Calculated properties

Calculations on a Tb atom occupying a Ca lattice site in orthorhombic CaSiN₂ (8c site (0.15, 0.23, 0.19)) with r2SCAN with HSE06 band edges (remark: further charges may be stable; 4f levels left out) yield a donor level (+1/0) above E_v of 3.87 eV and a donor level (+1/0) below E_c of 0.88 eV.
Calculations on Ni₄CaO₈(011̄2) surface (space group #166) (outermost layer 2 O, subsurface CaNi₂, from the bulk band edges) with r2SCAN+U yield an ionisation energy of 5.19 eV.